Simulation summary

Within DFT-PBEsol, a Sc_{In}^{0} center in ScInGaAlN4 [P2/m, #10] (32 atoms per supercell, pure elements as reference) is found to have a ΔEf of -4.60 eV.
A V_{Se}^{0} center (3-fold site) in a sheet of Sb2Se2Te (supercell of 35 atoms at an in-plane biaxial strain of +1.5%, chemical potentials of the pure elements) was studied in revPBE (remark: doubtful: it includes the strain energy of another functional's geometry), where its ΔEf equals 1.66 eV.
A V_{Mo}^{0} center (site 2 of 4) in W3Mo5 [Pmmm, #47] (W-rich limit, 32-atom supercell) was studied in DFT-PBE (remark: doubtful), where its ΔEf equals 3.07 eV.
A Nb_{Ta}^{0} center in K3Ta2NbO9 [P4/mmm, #123] (30 atoms per supercell, pure elements as reference) was studied in DFT-PBE (remark: doubtful: it includes the strain energy of another functional's geometry), where its ΔEf equals 0.77 eV.
A Ru_{Al}^{0} center in ruthenium monoaluminide [P4/mmm, #123] (-2.4% biaxial (001) strain, 32-atom supercell, Al-rich conditions) was studied in DFT-PBE (remark: doubtful: it includes the strain energy of another functional's geometry), where its ΔEf equals 3.75 eV.
Within DFT-r2SCAN, a V_{Hf}^{0} center (next to 3 C and 3 N) in Hf2ZrCN2 [P3m1, #156] (24 atoms per supercell, pure elements as reference) is found to have a ΔEf of 4.47 eV.
Within MACE-MPA-0 (machine-learned potential), a V_{Se}^{0} center (next to 3 Pt) in TiPtSe4 [P-3m1, #164] (24 atoms per supercell, pure elements as reference) (remark: doubtful: it includes the strain energy of another functional's geometry) is found to have a ΔEf of 1.40 eV.
A V_{Se}^{0} center in pyrite-type zinc diselenide (Zn-rich limit, 24-atom supercell) was studied in DFT (LDA) (remark: doubtful: it includes the strain energy of another functional's geometry), where its ΔEf equals 0.53 eV.
Within DFT-PBEsol, a neutral Ti interstitial in TiSiC2 [R3m] (28-atom cell, from the pure elements) (remark: doubtful: it includes the strain energy of another functional's geometry) is found to have a ΔEf of 0.95 eV.
A P_{Al}^{0} center in In3AlP3Sb [R3m, #160] (32 atoms per supercell, pure elements as reference) was studied in DFT-r2SCAN (remark: doubtful), where its ΔEf equals 2.75 eV.
Within SevenNet-l3i5+D3(BJ) (machine-learned potential), a V_{Mg}^{0} center in Mg3ZnO4 [Pm-3m, #221] (32 atoms per supercell, pure elements as reference) is found to have a ΔEf of 7.46 eV.
A V_{O}^{0} center (next to 1 Cd and 3 Zn) in MgCdZn4O6 [Pmm2, #25] (24 atoms per supercell, pure elements as reference) was studied in PBEsol+D3(BJ) (remark: doubtful: it includes the strain energy of another functional's geometry), where its ΔEf equals 3.76 eV.
Within DFT-PBE, a neutral Sn interstitial in Sn4As3 [R-3m] (28-atom cell, Sn-rich) is found to have a ΔEf of 1.78 eV.
Within DFT-r2SCAN, an O_{i}^{0} center in TiHfCN [R3m, #160] (28 atoms per supercell, pure elements as reference) (remark: doubtful) is found to have a ΔEf of 0.36 eV.
Within MACE-MPA-0+D3(BJ) (machine-learned potential), a Li_{i}^{0} center in tetragonal germanium(IV) oxide (O-rich limit, 24-atom supercell) is found to have a ΔEf of -0.79 eV.
A P_{B}^{0} center (next to 3 N and 1 P) in B2NP [R3m, #160] (28 atoms per supercell, pure elements as reference) was studied in PET-OMat-S (machine-learned potential), where its ΔEf equals 2.54 eV.
Within MACE-MPA-0 (machine-learned potential), a V_{P}^{0} center in Ga3PAs2 [P3m1, #156] (24 atoms per supercell, pure elements as reference) is found to have a ΔEf of 2.63 eV.
A V_{Al}^{0} center (site 2 of 5) in Ti3Co4Al5 [Pm, #6] (24 atoms per supercell, pure elements as reference) was studied in DFT-PBEsol, where its ΔEf equals 1.97 eV.
Within vdW-DF-cx, a Bi_{i}^{0} center in CaMg2Bi2 [P-3m1, #164] (30 atoms per supercell, pure elements as reference) (remark: doubtful: it includes the strain energy of another functional's geometry) is found to have a ΔEf of 2.39 eV.
A V_{Sn}^{0} center in romarchite (tin(II) oxide) (O-rich limit, 32-atom supercell) was studied in PBE+D3(BJ), where its ΔEf equals -0.58 eV.
Within DFT-PBE, a V_{N}^{0} center in willemite-II trisilicon tetranitride [I-43d, #220] (N-rich limit, 28-atom supercell) is found to have a ΔEf of 5.17 eV.
Within DFT-PBEsol, a V_{Sb}^{0} center in In4SbP3 [P-43m, #215] (32 atoms per supercell, pure elements as reference) is found to have a ΔEf of 2.13 eV.
Within PET-OMat-S (machine-learned potential), a V_{S}^{0} center (site 1 of 2) in lithium orthothioborate [Pnma, #62] (28 atoms per supercell, pure elements as reference) is found to have a ΔEf of 3.94 eV.
A neutral Si vacancy in Ti2SiGe [P2/m] (under +1.5% of biaxial strain in the (001) plane (on the ordered crystal's own axes), 24-atom cell, from the pure elements) was studied in DFT-PBEsol, where its ΔEf equals 2.33 eV.